First-principles data

rev-vdW-DF2 run on MoCp2Cl2 adsorbed on Mo(110) precovered with 1.7 (Cp) per nm², 1.75 nm² cell (remark: an adsorbed state may be short-lived) finished: smallest bond length between C of the adsorbate and Mo of the surface = 2.17 Å, smallest bond length between H of the adsorbate and Mo of the surface = 1.95 Å, smallest bond length between Cl of the adsorbate and Mo of the surface = 2.66 Å, longest carbon-carbon bond length in the adsorbate = 1.50 Å, maximum Mo-C bond length within the adsorbate = 2.66 Å, length of the C–H bond in the adsorbed state = 1.18 Å